orthorhombic indium oxide hydroxide [Pmn2_1, orthorhombic] / DFT (r2SCAN) / ε_inf: 3.85 / min ω_opt(Γ): 106 1/cm / highest zone-centre phonon wavenumber with the longitudinal-optical (LO) correction: 2744 1/cm
hexagonal NaLiBa2Bi2 [P-6m2, hexagonal] / r²SCAN+rVV10 / energy relative to competing phases: 35 meV/atom
trigonal La2GeI2 [P-3m1, trigonal] / a calculation of effective masses (r²SCAN on HSE06+D3's structure, without spin-orbit coupling) / effective hole mass mh* along the direction of smallest mass: 0.70 m0 / maximum eigenvalue of the hole effective-mass tensor: 9.98 m0 / splitting between the top two valence bands at the VBM: 0.35 eV / minimum interband spacing to the next-higher band over near-edge electron states: 1.75 eV / minimum splitting between the top two valence bands near the VBM: 0.00 eV / energy separation between the CBM and the opposite-spin conduction band edge: 0.00 eV
orthorhombic MoAsP [Cmc2_1, orthorhombic] / r²SCAN, Reuss's bound at 300 K / r2SCAN Reuss-averaged bulk modulus at room temperature: 162 GPa
tetragonal ThRh2B2 [I4/mmm, tetragonal] / DFT (r2SCAN) / r2SCAN resistivity of a square wire of width 8 nm at room temperature: 14.4 μΩ cm
tetragonal RaZn2As2 [I4/mmm, tetragonal] / r²SCAN+rVV10 / magnetic moment: 0.00 μB per atom
MgP [Fm-3m], wavelength: 532, thickness: 10 / DFT (PBEsol) / difference in %R between polarizations (λ = 532 nm): 0 points
rhombohedral potassium isocyanate [R3m, rhombohedral] / DFT (r2SCAN) / static relative permittivity: 3.8
LiLu2O2N [P-3m1] / DFT (r2SCAN) / enthalpy of formation: -2.76 eV atom⁻¹
monoclinic Ag3AsBr6 [C2/m, monoclinic] / DFT (r2SCAN) / ε_inf: 6.61 / min ω_opt(Γ): 22 1/cm / highest zone-centre phonon wavenumber with the longitudinal-optical (LO) correction: 199 1/cm / average frequency of the IR-active modes: 24 1/cm
orthorhombic ZnBrCl [Pna2_1, orthorhombic] / DFT (r2SCAN) / enthalpy of formation: -1.21 eV atom⁻¹
orthorhombic BeB2C2 [Pbcn, orthorhombic] / DFT (r2SCAN) / density ρ: 2.17 g/cm^3 / energy relative to competing phases: 105 meV/atom / crystal binding energy relative to isolated atoms: 6.33 eV atom⁻¹
orthorhombic RbCu3Cl4 [I222, orthorhombic] / DFT (r2SCAN) / enthalpy of formation: -0.99 eV atom⁻¹
cubic FeNi3H [Pm-3m, cubic] / DFT (r2SCAN) / cell volume per atom: 9.1 Å³ per atom
monoclinic KNa2Li(SO4)2 [C2/c, monoclinic] / DFT (r2SCAN) / cell volume per atom: 12.0 Å³ per atom
rhombohedral Ca3SnO [R-3m, rhombohedral], temperature: 300 / PET-MAD, anharmonic (SCPH), on a structure that the potential relaxed and DFT didn't / minimum static SCPH frequency in the supercell at room temperature with a machine-learning interatomic potential: 44 1/cm / static-limit frequency of the lowest-lying mode that doubles the unit cell, from SCPH at room temperature with a machine-learned force field: 44 1/cm / static ω(Γ) of the lowest optical mode, if IR-active, at room temperature (SCPH, MLIP): 74 1/cm / σ^A (300 K, SCPH, MLIP, incl. zero-point motion): 0.22 / F_vib(300 K, SCPH, MLIP): -9.8 meV/atom / temperature above which the structure is dynamically stable by SCPH with a machine-learning interatomic potential: 0.0 K